Calculated properties

## Mg3PdGa3 in No. 12
r²SCAN results
interband ε2 (0.5 eV): 93
interband ε2 (0.75 eV): 66
interband ε2 (1 eV): 45
interband ε2 (1.25 eV): 38
interband ε2 (1.5 eV): 30
interband ε2 (2 eV): 25